Computed values

* In6NP5 (P3m1), neutral N_{In} defect (site 1 of 6), 36-atom simulation cell, with respect to the elemental phases: DFT-LDA E_form 3.3 eV